First-principles data

Calculations on hexagonal LaNi6Si4 (space group P-6m2) with HSE06 yield an electronic density of states near the Fermi level (within about 0.4 eV) of 0.427 states/eV per atom.